First-principles data

At the r²SCAN+rVV10 level, K<sub>2</sub>AgCdBr<sub>6</sub> (space group P2<sub>1</sub>/c) shows a minimum Ag–Br interatomic distance of 2.61 Å, a minimum Cd–Br interatomic distance of 2.62 Å and a minimum K–Br interatomic distance of 3.24 Å.
According to r²SCAN+rVV10, C<sub>16</sub>H<sub>16</sub>BrNO<sub>3</sub> (space group P-1) has a minimum C–H interatomic distance of 1.08 Å, a minimum C–N interatomic distance of 1.29 Å, a minimum C–O interatomic distance of 1.35 Å, a nearest-neighbour C–C distance of 1.38 Å and a minimum C–Br interatomic distance of 1.91 Å.
According to r²SCAN, La<sub>4</sub>ZrN<sub>5</sub> (space group I4) has a minimum Zr–N interatomic distance of 2.06 Å and a minimum La–N interatomic distance of 2.51 Å.
At the r²SCAN level, NiRh2Ga3 (space group P4/mmm) shows a minimum Ni–Ga interatomic distance of 2.51 Å and a minimum Rh–Ga interatomic distance of 2.60 Å.
At the r²SCAN level, MgPt<sub>2</sub> (space group I4<sub>1</sub>/amd) shows a minimum Mg–Pt interatomic distance of 2.70 Å and a nearest-neighbour Pt–Pt distance of 2.77 Å.
At the r²SCAN level, Nb5VRu4 (space group P4/mmm) shows a minimum Nb–V interatomic distance of 2.70 Å and a minimum Nb–Ru interatomic distance of 2.71 Å.
At the r²SCAN level, TiP<sub>3</sub>TeO<sub>12</sub> (space group R3c) shows a minimum P–O interatomic distance of 1.51 Å, a minimum Ti–O interatomic distance of 1.91 Å and a minimum Te–O interatomic distance of 1.99 Å.
According to r²SCAN, Fe<sub>4</sub>Ni<sub>5</sub>Pt (space group C2/m) has a minimum Fe–Ni interatomic distance of 2.44 Å, a nearest-neighbour Ni–Ni distance of 2.50 Å and a minimum Ni–Pt interatomic distance of 2.55 Å.
At the r²SCAN level, FeNi (space group P-6m2) shows a nearest-neighbour Fe–Fe distance of 2.50 Å and a nearest-neighbour Ni–Ni distance of 2.50 Å.
According to r²SCAN, AgHf<sub>2</sub>S<sub>4</sub> (space group Fd-3m) has a minimum Ag–S interatomic distance of 2.47 Å and a minimum Hf–S interatomic distance of 2.57 Å.
According to r²SCAN, ScHfFe<sub>2</sub> (space group P4/mmm) has a minimum Hf–Fe interatomic distance of 2.70 Å and a minimum Sc–Fe interatomic distance of 2.84 Å.
According to r²SCAN, Ce<sub>5</sub>PuP<sub>6</sub> (space group C2/m) has a minimum Pu–P interatomic distance of 2.92 Å and a minimum Ce–P interatomic distance of 2.95 Å.
At the r²SCAN+rVV10 level, CoTa<sub>4</sub>Te<sub>4</sub> (space group Pbam) shows a nearest-neighbour Co–Co distance of 2.38 Å, a minimum Co–Ta interatomic distance of 2.57 Å and a minimum Ta–Te interatomic distance of 2.84 Å.
According to r²SCAN, Ag<sub>8</sub>AuF<sub>6</sub> (space group P-3) has a minimum Ag–F interatomic distance of 2.34 Å and a minimum Ag–Au interatomic distance of 2.77 Å.
According to r²SCAN+rVV10, Cu<sub>2</sub>Al<sub>2</sub>Te<sub>3</sub>Se (space group C2) has a minimum Al–Se interatomic distance of 2.43 Å, a minimum Cu–Se interatomic distance of 2.43 Å and a minimum Cu–Te interatomic distance of 2.56 Å.
According to r²SCAN, Ba<sub>2</sub>Pd<sub>12</sub>Si<sub>7</sub> (space group P-6) has a minimum Pd–Si interatomic distance of 2.35 Å and a minimum Ba–Si interatomic distance of 3.24 Å.
According to r²SCAN+rVV10, LiSrBi (space group Pnma) has a minimum Li–Bi interatomic distance of 2.89 Å and a minimum Li–Sr interatomic distance of 3.35 Å.
At the r²SCAN+rVV10 level, C18H10Cl2O2S2 (space group P-1) shows a minimum C–H interatomic distance of 1.08 Å, a minimum C–O interatomic distance of 1.23 Å, a nearest-neighbour C–C distance of 1.36 Å, a minimum C–S interatomic distance of 1.73 Å and a minimum C–Cl interatomic distance of 1.74 Å.
At the r²SCAN level, Tb2O2Se (space group P-3m1) shows a minimum Tb–O interatomic distance of 2.28 Å and a minimum Tb–Se interatomic distance of 2.98 Å.
At the r²SCAN level, VMoPd<sub>4</sub> (space group Pmmm) shows a nearest-neighbour Pd–Pd distance of 2.69 Å, a minimum V–Pd interatomic distance of 2.73 Å and a minimum Mo–Pd interatomic distance of 2.74 Å.
At the r²SCAN+rVV10 level, LiPaBr<sub>5</sub> (space group C2/c) shows a minimum Li–Br interatomic distance of 2.52 Å and a minimum Pa–Br interatomic distance of 2.76 Å.
At the r²SCAN+rVV10 level, C<sub>14</sub>H<sub>28</sub>Li<sub>4</sub>O<sub>20</sub> (space group P-1) shows a minimum H–O interatomic distance of 0.98 Å, a minimum H–C interatomic distance of 1.08 Å, a minimum C–O interatomic distance of 1.26 Å, a nearest-neighbour C–C distance of 1.38 Å and a minimum Li–O interatomic distance of 1.93 Å.
At the r²SCAN level, U<sub>4</sub>FeGa<sub>12</sub> (space group Im-3m) shows a minimum Fe–Ga interatomic distance of 2.45 Å, a nearest-neighbour Ga–Ga distance of 2.83 Å and a minimum U–Ga interatomic distance of 3.03 Å.
According to r²SCAN, Cs2Rb5Au3O2 (space group I4/mmm) has a minimum Cs–O interatomic distance of 2.71 Å, a minimum Rb–O interatomic distance of 2.77 Å and a minimum Rb–Au interatomic distance of 3.64 Å.